First-principles data

orthorhombic CoCu$_3$ in Pmm2, no. 25
functional: PET-OMat-S (machine-learned potential)
atomic volume: 11.6 Å^3/atom

tetragonal Pb$_2$GaNbO$_6$ in P4/mmm, no. 123
functional: MACE-MPA-0 (machine-learned potential)
atomic volume: 13.2 Å^3/atom

Hf2Nb3 in Fmmm, +1.5% biaxial strain in the (100) plane, other dimensions held
functional: DFT-PBEsol
calculated bandgap: 0.00 eV

hexagonal TaReS$_2$Se$_2$ in P$\bar{6}$m2, no. 187
functional: PBE+D3(BJ)
ΔH$_f$: -0.68 eV per atom